Computed values

Within PBEsol on r2SCAN geometries, a recoiling N atom in boron nitride (BN) (h-BN structure, bonded to 3 B, 192-atom cell, 0 K, r2SCAN+rVV10 lattice parameters, PKA direction [0.16 -1 0.84 0.47] in four-index notation, 60° off-bond, 1.0 Å impact parameter on the N atom 4.2 Å ahead, individual trajectory, recoil energy 24.8 eV) (remark: not checked against measurements) is found to have a stored energy of the relaxed damage of 10.18 eV.